LDA predicts that rhombohedral Mg₂ScTaO₆ (R3) has a computed band gap of 4.28 eV. GGA-PBEsol predicts that orthorhombic Ag₃ZrSe₄ (Pmm2) has a density of states within about 0.4 eV of the Fermi level of 0.414 states/eV per atom and an energy relative to the Fmm2 order of 16.54 meV/atom.